{"compound": "PbSnSeTe", "space_group": "R3m", "system": "(11-20) surface plane, 6.6 Å thick layer", "method": "HSEsol", "theoretical lowest direct bandgap [eV]": 0.901}